Simulation summary

r2SCAN+rVV10 with HSE06 band edges predicts that an O dopant on a Sb site (OSb) in Al4Sb3As (space group P-43m, no. 215) (atomically ordered alloy) (remark: spin-orbit coupling matters here, and is left out; this method missed its lab check) has a transition level ε(1+/1-) measured from the VBM of 0.62 eV and a transition level ε(1+/1-) measured down from the CBM of 0.80 eV.
rev-vdW-DF2 predicts that the band of the bend of OH bonded to two Hf (mixed with the antisymmetric Hf-O stretch of O bonded to two Hf; the 4th highest in wavenumber of 4 such; one mode per cell) at the reacting site after the step O-H* + Hf(OMe)4 → O-Hf(OMe)3* + MeOH on hydroxylated (-111) surface of monoclinic HfO2 with 2.3 terminal OH/nm² and 2.3 bridging OH/nm² (lateral cell size 1.3 nm²) (remark: such values missed their lab check in r2SCAN+rVV10; the product may have lower forms) has a ν̃_harm of 779 cm^-1.